DFT results

Mn₂HfTe₄ (C2/m) (300 K) was studied in r2SCAN+rVV10, where its median mean free path (MFP) of heat-conducting phonons equals 12 nm, its median speed of heat-carrying phonons equals 1.7 km s⁻¹ and its median relaxation time τ of the heat carriers equals 7.9 ps.
Within r2SCAN+U, SrCrAsO6 (P312) (at 300 K) is found to have a median mean free path (MFP) of heat-conducting phonons of 20 nm, a median speed of heat-carrying phonons of 3.4 km s⁻¹ and a median relaxation time τ of the heat carriers of 6.2 ps.
Within r2SCAN+U, ZnCo2SbO6 (P1) (at 300 K) is found to have a median mean free path (MFP) of heat-conducting phonons of 37 nm, a median speed of heat-carrying phonons of 3.3 km s⁻¹ and a median relaxation time τ of the heat carriers of 10 ps.
CsErZnSe₃ (Cmcm) (600 K) was studied in r2SCAN+rVV10, where its median mean free path (MFP) of heat-conducting phonons equals 7.0 nm, its median speed of heat-carrying phonons equals 1.5 km s⁻¹ and its median relaxation time τ of the heat carriers equals 4.9 ps.
BaSr₂CaSe₄ (P2/m) (600 K) was studied in r2SCAN+rVV10, where its median mean free path (MFP) of heat-conducting phonons equals 16 nm, its median speed of heat-carrying phonons equals 2.1 km s⁻¹ and its median relaxation time τ of the heat carriers equals 7.6 ps.
Within r2SCAN+U, Cs2MnF4 (I4/mmm) (at 300 K) is found to have a median mean free path (MFP) of heat-conducting phonons of 16 nm, a median speed of heat-carrying phonons of 1.8 km s⁻¹ and a median relaxation time τ of the heat carriers of 7.4 ps.
ScRuSbO₆ (P4₂nm) (600 K) was studied in r2SCAN, where its median mean free path (MFP) of heat-conducting phonons equals 37 nm, its median speed of heat-carrying phonons equals 3.7 km s⁻¹ and its median relaxation time τ of the heat carriers equals 8.1 ps.
Within r2SCAN, BaTb₂ZnO₅ (Pnma) (300 K) is found to have a median mean free path (MFP) of heat-conducting phonons of 45 nm, a median speed of heat-carrying phonons of 2.6 km s⁻¹ and a median relaxation time τ of the heat carriers of 15 ps.
Ba₂ScAlSe₅ (Cmc2₁) (300 K) was studied in r2SCAN+rVV10, where its median mean free path (MFP) of heat-conducting phonons equals 22 nm, its median speed of heat-carrying phonons equals 1.8 km s⁻¹ and its median relaxation time τ of the heat carriers equals 11 ps.
Within r2SCAN, O3-NaScO₂ (R3̄m) (300 K) is found to have a median mean free path (MFP) of heat-conducting phonons of 16 nm, a median speed of heat-carrying phonons of 4.4 km s⁻¹ and a median relaxation time τ of the heat carriers of 3.5 ps.
BiMg₂IrO₈ (Cmmm) (600 K) was studied in r2SCAN, where its median mean free path (MFP) of heat-conducting phonons equals 25 nm, its median speed of heat-carrying phonons equals 3.0 km s⁻¹ and its median relaxation time τ of the heat carriers equals 7.0 ps.
Within r2SCAN+rVV10, Sc₂TeS₂ (Immm) (300 K) is found to have a median mean free path (MFP) of heat-conducting phonons of 28 nm, a median speed of heat-carrying phonons of 2.7 km s⁻¹ and a median relaxation time τ of the heat carriers of 12 ps.